{"formula": "Sr₄AsI₅", "sg": "C2/m", "xc": "PET-OMat-S (machine-learned potential)", "cell volume per atom [Å³ per atom]": 43.6}
{"formula": "ordered In₀.₂₅Al₀.₇₅P₀.₂₅Sb₀.₇₅", "sg": "R3m", "case": "uniaxially strained by -3% along [112̄0]", "xc": "DD-r2SCANH+SOC", "calculated VBM–CBM gap [eV]": 0.88}
{"formula": "Ni3In", "sg": "Pm-3m", "case": "-2.4% uniaxial strain along [001]", "xc": "r2SCAN", "D_calc [g/cm3]": 9.594, "average nearest-neighbor distance ⟨dNN⟩ [Å]": 2.597, "shortest bond length from In to its first coordination sphere [Å]": 2.597, "longest In bond length in the first coordination shell [Å]": 2.641, "avg. transverse strain εT [%]": 0.967}
{"formula": "Hf₂Pd₃Ag", "sg": "P4mm", "case": "uniaxially strained by -0.5% along [001]", "xc": "PET-OMat-S (machine-learned potential)", "cell volume per atom [Å³ per atom]": 17.5}
{"formula": "YGaN₂", "sg": "R3m", "xc": "PET-OMat-S (machine-learned potential)", "C44 [GPa]": 14.55, "VRH Poisson's ratio": 0.364, "vL (polycrystal) [km/s]": 5.680, "vt (polycrystal) [km/s]": 2.629, "Debye temperature derived from elastic moduli [K]": 357.0}
{"formula": "FeGa₂Si", "sg": "P6₃/mmc", "case": "-2.4% biaxial strain parallel to (0001)", "xc": "vdW-DF3-opt1", "DOS within ~0.2 eV of EF [states/eV per atom]": 0.440, "strain energy per atom [meV/atom]": 17.75, "half-trace of the in-plane stress tensor (compression negative) [GPa]": -8.658}
{"formula": "Sn7Pb", "sg": "P-43m", "xc": "PBEsol", "bulk modulus B [GPa]": 40}
{"formula": "Hf8Ir2AgAu", "sg": "I4/mmm", "xc": "PBEsol", "vL (polycrystal) [km/s]": 3.900, "vt (polycrystal) [km/s]": 1.984, "Debye temperature derived from elastic moduli [K]": 247.4}
{"formula": "Cs5HBr3F", "sg": "Cm", "xc": "r2SCAN+SOC", "formation energy [eV atom⁻¹]": -1.86}
{"formula": "SrCa₂Te₃", "sg": "Immm", "xc": "PBEsol", "static εr": 12.4}
{"formula": "ordered Sc₃Ag₂Al₀.₅In₀.₅", "sg": "I4/mmm", "case": "fixed Sc₆Cu₄AlIn cell", "xc": "PET-OMat-S (machine-learned potential)", "frequency of the lowest Γ-point optical mode (negative values denote imaginary frequencies) [1/cm]": 62.87}
{"formula": "ordered Zr₀.₅Ti₀.₅Se₁.₇₅S₀.₂₅", "sg": "Cm", "xc": "HSE06+D3(BJ)", "formation energy [eV atom⁻¹]": -1.43}
{"formula": "Ba₂Sr₃Pd", "sg": "Immm", "case": "-1.6% biaxial strain parallel to (001)", "xc": "r2SCAN+SOC", "cell volume per atom [Å³ per atom]": 50.0}
{"formula": "CaLaFe2C2", "sg": "Imma", "xc": "HSEsol", "calculated VBM–CBM gap [eV]": 0.00}
{"formula": "Rh₅Co", "sg": "P4/mmm", "case": "under 1.5 GPa pressure", "xc": "r2SCAN", "remark": "doubtful", "cell volume per atom [Å³ per atom]": 13.3}
{"formula": "Ca₃Mg", "sg": "Pm3̄m", "xc": "PET-OMat-S (machine-learned potential)", "formation energy [eV atom⁻¹]": -0.02}
{"formula": "MgCdZn₅Se₇", "sg": "R3m", "xc": "HSE06", "remark": "without LO-TO splitting", "highest phonon wavenumber at q = 0 (without LO–TO splitting) [1/cm]": 327}
{"formula": "WCoIr", "sg": "Imm2", "xc": "optB88-vdW", "cell volume per atom [Å³ per atom]": 13.8}
{"formula": "ordered Zn₁.₅Cd₀.₅OS", "sg": "C2", "case": "+1% biaxial strain parallel to (001)", "xc": "PET-OMAD-S+D3(BJ) (machine-learned potential)", "cell volume per atom [Å³ per atom]": 15.9}
{"formula": "HfZr₂Ti₃Nb₃Pd₃", "sg": "Cmm2", "xc": "PET-OMat-S (machine-learned potential)", "vt (polycrystal) [km/s]": 2.171, "Debye temperature derived from elastic moduli [K]": 277.8}
{"formula": "Cd3HgSb4P4", "sg": "R3m", "xc": "r2SCAN", "D_calc [g/cm3]": 6.707, "average nearest-neighbor distance ⟨dNN⟩ [Å]": 2.724, "unit cell dimension a [Å]": 7.569, "lattice parameter c [Å]": 17.20, "avg. distance from P to its 6 NNs [Å]": 2.755}
{"formula": "CdHgSe2", "sg": "Cm", "xc": "N12", "remark": "without LO-TO splitting", "highest phonon wavenumber at q = 0 (without LO–TO splitting) [1/cm]": 176}
{"formula": "CaIn₂PbBr₆", "sg": "R3", "case": "uniaxially strained by -3% along [0001]", "xc": "r2SCAN", "cell volume per atom [Å³ per atom]": 36.5}
{"formula": "ordered Mg₀.₇₅Cd₀.₂₅O", "sg": "P6̄m2", "xc": "r2SCAN-L", "CBM effective mass [m0]": 0.32}